{"formula": "MoPt3", "sg": "P4/mmm", "xc": "PET-OMAD-S (machine-learned potential)", "stiffness matrix element C44 [GPa]": 100.8, "Hill-averaged Poisson ratio": 0.331, "polycrystalline longitudinal sound velocity [km/s]": 4.641, "transverse wave speed c_T in a polycrystalline solid [km/s]": 2.333, "Debye characteristic temperature from elastic data [K]": 316.2}
{"formula": "As1 Gd2 O2", "sg": "I4/mmm", "xc": "SevenNet-l3i5 (machine-learned potential)", "stiffness matrix element C44 [GPa]": 9.82, "Hill-averaged Poisson ratio": 0.330, "polycrystalline longitudinal sound velocity [km/s]": 3.656, "transverse wave speed c_T in a polycrystalline solid [km/s]": 1.842, "Debye characteristic temperature from elastic data [K]": 230.5}
{"formula": "NbMo2Pt", "sg": "P42/mmc", "xc": "MACE-MPA-0 (machine-learned potential)", "stiffness matrix element C44 [GPa]": 47.03, "Hill-averaged Poisson ratio": 0.359, "polycrystalline longitudinal sound velocity [km/s]": 5.122, "transverse wave speed c_T in a polycrystalline solid [km/s]": 2.403, "Debye characteristic temperature from elastic data [K]": 318.5}
{"formula": "Cs2 I2 K2 O1", "sg": "I4/mmm", "xc": "PBEsol", "stiffness matrix element C44 [GPa]": 1.54, "Hill-averaged Poisson ratio": 0.318}
{"formula": "Bi1 Li3 S4", "sg": "I-42m", "xc": "PET-OMAD-S (machine-learned potential)", "stiffness matrix element C44 [GPa]": 18.32, "Hill-averaged Poisson ratio": 0.299, "polycrystalline longitudinal sound velocity [km/s]": 3.825, "transverse wave speed c_T in a polycrystalline solid [km/s]": 2.048, "Debye characteristic temperature from elastic data [K]": 243.1}
{"formula": "ScTe", "sg": "P-6m2", "xc": "PET-OMAD-S (machine-learned potential)", "stiffness matrix element C44 [GPa]": 56.49, "Hill-averaged Poisson ratio": 0.217, "polycrystalline longitudinal sound velocity [km/s]": 4.759, "transverse wave speed c_T in a polycrystalline solid [km/s]": 2.862, "Debye characteristic temperature from elastic data [K]": 325.2}
{"formula": "Y2ScAlS6", "sg": "R3", "xc": "MACE-MPA-0+D3(BJ) (machine-learned potential)", "stiffness matrix element C44 [GPa]": 36.06, "Hill-averaged Poisson ratio": 0.337, "polycrystalline longitudinal sound velocity [km/s]": 5.884, "transverse wave speed c_T in a polycrystalline solid [km/s]": 2.921, "Debye characteristic temperature from elastic data [K]": 353.0}
{"formula": "Ge1 Mo2 Si1 Ti2", "sg": "P4mm", "xc": "MACE-MPA-0 (machine-learned potential)", "remark": "doubtful: the cell is unstable against strain in DFT", "stiffness matrix element C44 [GPa]": 88.56, "Hill-averaged Poisson ratio": 0.388}